{"compound": "cubic sodium chloride (100)/rhombohedral TlErS2(0001) heterointerface", "method": "r²SCAN+rVV10 with HSE06 band edges", "remark": "4f levels left out", "valence band lineup (NaCl measured from TlErS2) [eV]": -3.57, "conduction band lineup (NaCl measured from TlErS2) [eV]": 1.30}
{"compound": "P63mc AlN(11-20) on R-3c InBO3(10-11), fit 2", "method": "r²SCAN+rVV10 with HSE06 band edges", "valence band lineup (AlN measured from InBO3) [eV]": 1.33, "conduction band lineup (AlN measured from InBO3) [eV]": 2.21}